DFT results

clean TiN(100) versus amorphous SiO2 with a surface OH density of 4.1 per nm², initial uptake of Mo(CO)6 with no inhibitor, partial pressure of the precursor: 10 Pa / transition-state theory on r²SCAN+rVV10 (no better than guessing on published processes) (remark: this method missed its lab check on sticking probabilities; first steps on ideal surfaces, not a film's selectivity; one patch of a glass that a learned potential made; the slab has a lower form; this approach missed its lab check on selectivity; uptake on TiN(100) may be too high) / log₁₀ of the uptake selectivity ratio, TiN(100) over SiO2, at 150 °C: 9.9 / log₁₀ of the uptake selectivity ratio, TiN(100) over SiO2, at 250 °C: 8.8 / log₁₀ of the uptake selectivity ratio, TiN(100) over SiO2, at 350 °C: 7.8